Simulation summary

* Ga on As's site near the interface of HfO2 on GaAs(110), 1.1 Å into the GaAs from interface 1, the upper (110) face of GaAs against HfO2, at a site bonded to 3 Ga + 1 Hf: TASK (remark: one site in one model; shallow levels aren't counted) stable charge with the Fermi level at the VBM of GaAs 0.00 e, stable charge with the Fermi level at the CBM of GaAs -2 e